B3LYP-D4/C-PCM gives the second transition state in the aqueous cleavage of the Si-Ge bond of Si(GeH3)(OH)2-GeH3 (a cluster model of SiGe) by HF with acetic acid (3 further explicit waters, etchant at 1 mol/L, its parts already together, associative path; at this point: Si-Ge breaks) a Si-Ge distance (bond to the leaving group) of 3.154 Å and a magnitude of the imaginary frequency of 63 cm-1. B3LYP-D4/C-PCM predicts that TS3 for Si–Ge cleavage by HF in the SiGe cluster model SiHF2-GeH3 in aqueous solution (3 further explicit waters, etchant at 1 mol/L, associative path; at this point: 2 H transfers) has a Si-Ge distance (bond to the leaving group) of 4.274 Å and a magnitude of the imaginary frequency of 345 cm-1. B3LYP-D4/C-PCM gives the second transition state in the aqueous oxidation of the Si-Ge bond of SiHF2-GeH3 (a cluster model of SiGe) by H2O2 (3 further explicit waters, etchant at 1 mol/L, multistep oxidation; at this point: Ge-O forms, Si-Ge breaks, O-O breaks and H transfer) a Si-Ge distance (bond to the leaving group) of 2.508 Å and a magnitude of the imaginary frequency of 339 cm-1. B3LYP-D4/C-PCM gives the intermediate in the aqueous oxidation of the Si-Ge bond of SiH(SiH3)2-GeH3 (a cluster model of SiGe) by H2O2 (3 further explicit waters, etchant at 1 mol/L, multistep oxidation; at this point: adduct) a Si-Ge distance (bond to the leaving group) of 2.559 Å, a Si-O distance (new bond) of 1.950 Å and an angle between the new bond and the bond to the leaving group of 175 degrees. B3LYP-D4/C-PCM gives the second transition state in the aqueous oxidation of the Si-Ge bond of Si(GeH3)2F-GeH3 (a cluster model of SiGe) by H2O2 (3 further explicit waters, etchant at 1 mol/L, multistep oxidation; at this point: Ge-O forms, Si-Ge breaks and O-O breaks) a Si-Ge distance (bond to the leaving group) of 2.469 Å and a magnitude of the imaginary frequency of 431 cm-1. B3LYP-D4/C-PCM gives the 2nd intermediate of Si-Ge scission in SiGe wet etching (etchant HF, water solvent, cluster model Si(SiH3)2(OH)-GeH3) (3 further explicit waters, etchant at 1 mol/L, associative path; at this point: with the bond broken and a new group on the center) a Si-Ge distance (bond to the leaving group) of 4.192 Å, a Si-F distance (new bond) of 1.655 Å and an angle between the new bond and the bond to the leaving group of 102 degrees. B3LYP-D4/C-PCM predicts that the third transition state (TS3) on the pathway in which OH⁻ attacks Si(GeH3)(OH)2-GeH3 (a cluster representing SiGe) in water and cleaves its Si–Ge bond (3 further explicit waters, etchant at 1 mol/L, associative path; at this point: H transfer) has a Si-Ge distance (bond to the leaving group) of 4.099 Å and a magnitude of the imaginary frequency of 1428 cm-1. B3LYP-D4/C-PCM gives the third transition state in the aqueous cleavage of the Si-Ge bond of Si(GeH3)F2-GeH3 (a cluster model of SiGe) by HF2⁻ (3 further explicit waters, etchant at 1 mol/L, associative path; at this point: Si-Ge breaks) a Si-Ge distance (bond to the leaving group) of 3.280 Å and a magnitude of the imaginary frequency of 62 cm-1. B3LYP-D4/C-PCM predicts that the third intermediate in the aqueous cleavage of the Si-Ge bond of Si(GeH3)F2-GeH3 (a cluster model of SiGe) by F⁻ (3 further explicit waters, etchant at 1 mol/L, associative path; at this point: with the bond broken and a new group on the center) has a Si-Ge distance (bond to the leaving group) of 6.145 Å, a Si-O distance (new bond) of 1.732 Å and an angle between the new bond and the bond to the leaving group of 3 degrees. B3LYP-D4/C-PCM gives the first transition state in the aqueous cleavage of the Si-Ge bond of Si(OSiH3)(GeH3)2-GeH3 (a cluster model of SiGe under its native oxide) by water (3 further explicit waters, in pure water, direct path with no adduct; at this point: Si-O forms, Si-Ge breaks and H transfer) a Si-Ge distance (bond to the leaving group) of 2.731 Å, a magnitude of the imaginary frequency of 80 cm-1, a Si-O distance (forming bond) of 1.821 Å and an angle between the forming bond and the bond to the leaving group of 177 degrees. B3LYP-D4/C-PCM gives SiH2(OH)-GeH3 dissolved in water (unreacted, with the bond to be attacked shown as a dash) a Si-Ge distance (bond to the leaving group) of 2.392 Å. B3LYP-D4/C-PCM predicts that the first transition state in the aqueous cleavage of the Si-Ge bond of Si(OSiH3)2(GeH3)-GeH3 (a cluster model of SiGe under its native oxide) by OH⁻ (3 further explicit waters, etchant at 1 mol/L, associative path; at this point: Si-O forms and H transfer) has a Si-Ge distance (bond to the leaving group) of 2.385 Å, a magnitude of the imaginary frequency of 826 cm-1, a Si-O distance (forming bond) of 2.806 Å and an angle between the forming bond and the bond to the leaving group of 74 degrees. B3LYP-D4/C-PCM predicts that the transition state in the aqueous oxidation of the Si-Ge bond of SiH3-GeH3 (a cluster model of SiGe) by peracetic acid (3 further explicit waters, etchant at 1 mol/L, one-step oxidation; at this point: Si-O forms, Ge-O forms, Si-Ge breaks, O-O breaks and H transfer) has a Si-Ge distance (bond to the leaving group) of 2.492 Å, a magnitude of the imaginary frequency of 510 cm-1, a Si-O distance (forming bond) of 1.849 Å and an angle between the forming bond and the bond to the leaving group of 73 degrees. B3LYP-D4/C-PCM predicts that the second transition state in the aqueous cleavage of the Si-Ge bond of Si(OSiH3)2(GeH3)-GeH3 (a cluster model of SiGe under its native oxide) by F⁻ (3 further explicit waters, etchant at 1 mol/L, associative path; at this point: Si-Ge breaks) has a Si-Ge distance (bond to the leaving group) of 3.026 Å and a magnitude of the imaginary frequency of 69 cm-1. B3LYP-D4/C-PCM gives the second intermediate in the aqueous oxidation of the Si-Ge bond of Si(GeH3)(OH)2-GeH3 (a cluster model of SiGe) by H2O2 with F⁻ (3 further explicit waters, etchant at 1 mol/L, its parts already together, multistep oxidation; at this point: with the bond broken and a new group on the center) a Si-Ge distance (bond to the leaving group) of 4.249 Å, a Si-F distance (new bond) of 1.627 Å and an angle between the new bond and the bond to the leaving group of 108 degrees. B3LYP-D4/C-PCM gives the second intermediate in the aqueous cleavage of the Si-Ge bond of Si(OSiH3)2(GeH3)-GeH3 (a cluster model of SiGe under its native oxide) by HF (3 further explicit waters, etchant at 1 mol/L, associative path; at this point: with the bond broken and a new group on the center) a Si-Ge distance (bond to the leaving group) of 4.216 Å, a Si-F distance (new bond) of 1.624 Å and an angle between the new bond and the bond to the leaving group of 168 degrees. B3LYP-D4/C-PCM predicts that the second transition state in the aqueous oxidation of the Si-Ge bond of Si(OSiH3)3-GeH3 (a cluster model of SiGe under its native oxide) by peracetic acid (3 further explicit waters, etchant at 1 mol/L, multistep oxidation; at this point: Ge-O forms, Si-Ge breaks, O-O breaks and 2 H transfers) has a Si-Ge distance (bond to the leaving group) of 2.478 Å and a magnitude of the imaginary frequency of 378 cm-1. B3LYP-D4/C-PCM predicts that the third transition state in the aqueous cleavage of the Si-Ge bond of SiH2(OH)-GeH3 (a cluster model of SiGe) by F⁻ (3 further explicit waters, etchant at 1 mol/L, associative path; at this point: H transfer) has a Si-Ge distance (bond to the leaving group) of 4.187 Å and a magnitude of the imaginary frequency of 1170 cm-1. B3LYP-D4/C-PCM predicts that the first transition state in the aqueous oxidation of the Si-Ge bond of Si(GeH3)(OH)2-GeH3 (a cluster model of SiGe) by peracetic acid (3 further explicit waters, etchant at 1 mol/L, multistep oxidation; at this point: Si-O forms and 2 H transfers) has a Si-Ge distance (bond to the leaving group) of 2.409 Å, a magnitude of the imaginary frequency of 278 cm-1, a Si-O distance (forming bond) of 2.222 Å and an angle between the forming bond and the bond to the leaving group of 78 degrees. B3LYP-D4/C-PCM gives the fourth transition state in the aqueous cleavage of the Si-Ge bond of Si(OSiH3)3-GeH3 (a cluster model of SiGe under its native oxide) by F⁻ (3 further explicit waters, etchant at 1 mol/L, associative path; at this point: H transfer) a Si-Ge distance (bond to the leaving group) of 4.137 Å and a magnitude of the imaginary frequency of 1120 cm-1. B3LYP-D4/C-PCM gives the second transition state in the aqueous cleavage of the Si-Ge bond of Si(GeH3)(OH)2-GeH3 (a cluster model of SiGe) by acid hydrolysis with H3O⁺ (3 further explicit waters, etchant at 1 mol/L, direct path with no adduct; at this point: 2 H transfers) a Si-Ge distance (bond to the leaving group) of 4.146 Å and a magnitude of the imaginary frequency of 916 cm-1. B3LYP-D4/C-PCM gives the first intermediate in the aqueous oxidation of the Si-Ge bond of Si(GeH3)2(OH)-GeH3 (a cluster model of SiGe) by H2O2 (3 further explicit waters, etchant at 1 mol/L, multistep oxidation; at this point: adduct) a Si-Ge distance (bond to the leaving group) of 2.418 Å. B3LYP-D4/C-PCM predicts that the third transition state in the aqueous cleavage of the Si-Ge bond of Si(GeH3)(OH)2-GeH3 (a cluster model of SiGe) by HF with acetic acid (3 further explicit waters, etchant at 1 mol/L, its parts already together, associative path; at this point: 2 H transfers) has a Si-Ge distance (bond to the leaving group) of 4.491 Å and a magnitude of the imaginary frequency of 692 cm-1. B3LYP-D4/C-PCM predicts that the third transition state (TS3) on the pathway in which HF2⁻ attacks SiH(GeH3)(OH)-GeH3 (a cluster representing SiGe) in water and cleaves its Si–Ge bond (3 further explicit waters, etchant at 1 mol/L, associative path; at this point: Si-F forms) has a Si-Ge distance (bond to the leaving group) of 6.132 Å, a magnitude of the imaginary frequency of 135 cm-1, a Si-F distance (forming bond) of 2.462 Å and an angle between the forming bond and the bond to the leaving group of 78 degrees. B3LYP-D4/C-PCM predicts that the second transition state in the aqueous oxidation of the Si-Ge bond of Si(OH)3-GeH3 (a cluster model of SiGe) by H2O2 (3 further explicit waters, etchant at 1 mol/L, multistep oxidation; at this point: Ge-O forms, Si-Ge breaks, O-O breaks and 2 H transfers) has a Si-Ge distance (bond to the leaving group) of 2.562 Å and a magnitude of the imaginary frequency of 352 cm-1. B3LYP-D4/C-PCM predicts that the 2nd intermediate of Si-Ge scission in SiGe wet etching (etchant HF, water solvent, cluster model SiHF2-GeH3) (3 further explicit waters, etchant at 1 mol/L, associative path; at this point: with the bond broken and a new group on the center) has a Si-Ge distance (bond to the leaving group) of 3.745 Å. B3LYP-D4/C-PCM predicts that the third intermediate in the aqueous cleavage of the Si-Ge bond of SiH(OH)2-GeH3 (a cluster model of SiGe) by water (3 further explicit waters, in pure water, associative path; at this point: with the bond broken and a new group on the center) has a Si-Ge distance (bond to the leaving group) of 4.492 Å. B3LYP-D4/C-PCM predicts that the first intermediate in the aqueous cleavage of the Si-Ge bond of Si(GeH3)2(OH)-GeH3 (a cluster model of SiGe) by OH⁻ (3 further explicit waters, etchant at 1 mol/L, associative path; at this point: adduct) has a Si-Ge distance (bond to the leaving group) of 2.588 Å. B3LYP-D4/C-PCM gives the first saddle point along the Si–Ge bond-breaking path for SiH2(OH)-Ge(GeH3)3 (SiGe cluster model) + H2O in the aqueous phase (3 further explicit waters, in pure water, direct path with no adduct; at this point: Si-O forms, Si-Ge breaks and H transfer) a Si-Ge distance (bond to the leaving group) of 3.209 Å, a magnitude of the imaginary frequency of 160 cm-1, a Si-O distance (forming bond) of 1.717 Å and an angle between the forming bond and the bond to the leaving group of 175 degrees. B3LYP-D4/C-PCM gives Si(OH)3-GeH3 dissolved in water (unreacted, with the bond to be attacked shown as a dash) a Si-Ge distance (bond to the leaving group) of 2.386 Å. B3LYP-D4/C-PCM gives the second intermediate in the aqueous cleavage of the Si-Ge bond of Si(GeH3)2F-GeH3 (a cluster model of SiGe) by F⁻ (3 further explicit waters, etchant at 1 mol/L, associative path; at this point: with the bond broken and a new group on the center) a Si-Ge distance (bond to the leaving group) of 4.226 Å. B3LYP-D4/C-PCM gives the first transition state in the aqueous cleavage of the Si-Ge bond of Si(GeH3)(OH)2-GeH3 (a cluster model of SiGe) by F⁻ with NH4⁺ (3 further explicit waters, etchant at 1 mol/L, its parts already together, associative path; at this point: Si-F forms) a Si-Ge distance (bond to the leaving group) of 2.438 Å, a magnitude of the imaginary frequency of 120 cm-1, a Si-F distance (forming bond) of 2.098 Å and an angle between the forming bond and the bond to the leaving group of 176 degrees.